Calculated properties

r2SCAN on r2SCAN+rVV10 geometries run on bare Si(100), with buckled dimers (p(2×2)), surface Si atom (bonded to 3 Si, and to O of the adsorbate; 0.4 Å below the adsorbate-free surface's top heavy atom) beside intact adsorbed SiMe3(OMe), coverage 0.85 per nm² (remark: at best metastable, as a reacted form is lower) finished: ground-state QTAIM charge of Si = 0.27 e, Bader atomic charge q(Si) in the core-hole final state, hole charge counted = -0.48 e
r2SCAN meta-GGA run on 4H-SiC (P63mc), N on C's site next to interstitial O, 4H polytype, charge +1, on the C site with 4 Si at 1.88 to 1.90 Å, atom: Si with 1 O at 1.59 Å, 2 C at 1.82 Å and 1 N at 1.88 Å, 1.6 Å from the defect finished: Si Bader charge q (ground state) = 2.88 e, Δq_Bader(Si) relative to the pristine bulk = 0.15 e